First-principles data

compound & system & method & remark & result \\
\hline
splitting of Al(C₂H₅)I₂* into AlI₂* and C₂H₅* on the Al₃Ti(110) surface with aluminum as the outermost layer & - & harmonic transition-state theory on optB88-vdW//rev-vdW-DF2 & the same calculation in rev-vdW-DF2 missed its lab check on barriers & log10 of the forward rate constant in s⁻¹ (200 °C) 8.6; log10 of the forward rate constant in s⁻¹ (300 °C) 9.2; log10 of the forward rate constant in s⁻¹ (400 °C) 9.7; log10 of the backward rate constant in s⁻¹ (300 °C, per site at unit coverages) 10.7; log10 of the reaction probability per collision from the gas (300 °C) 0.0 \\
short-circuited Pd(001)/BaTiO₃(001)/Pd(001) capacitor with a tetragonal P4mm film & 17 cation planes thick, ending in TiO2, fcc Pd strained to fit the film, abrupt single-domain model, planes counted from the interface that the polarization points away from & r2SCAN+rVV10 & not checked against measurements & mean cation Bader charge in cation plane 13 2.30 e; mean cation Bader charge in cation plane 14 1.56 e; mean cation Bader charge in cation plane 15 2.29 e; mean cation Bader charge in cation plane 16 1.56 e; mean cation Bader charge in cation plane 17 2.12 e \\
a-InGaZnO₄ with OH coverage of 6.9 nm⁻² & C atom (bonded to 2 H, O and C; one of 4 alike) of intact adsorbed Si(OEt)4, 0.86 nm⁻² coverage & r2SCAN ΔSCF on r2SCAN+rVV10 geometries & its lab check passed, but had no case like this; one small patch, and a learned potential made the glass; the surface is metastable, as it has a lower form; partly dissociated, with a bond stretched by over 18%; a bond of the surface opens & core-level C 1s binding energy (from the vacuum level of the adsorbate-free surface, calibrated to one measured line) 290.97 eV \\
*Ti(CH₃)₂ + *H → *Ti(CH₃) + *CH₄ on the mixed N/Ti-terminated TiN(100) surface & - & r2SCAN+rVV10//rev-vdW-DF2 & the same calculation in rev-vdW-DF2 missed its lab check; a lower minimum lies just before the saddle; only an estimate, as no saddle converged & activation barrier from the separately adsorbed reactants 0.66 eV \\